Calculated properties

At the r2SCAN with semicore states level, a Zn atom (bonded to 4 O at 1.87 to 2.14 Å) in InGaZnO₄ in a low-density amorphous state at 5.53 g/cm³ (pristine structure from quench run 6) (remark: such values missed their lab check; a learned potential made the glass) shows a quadrupole coupling C_Q of ⁶⁷Zn of 47.5 MHz.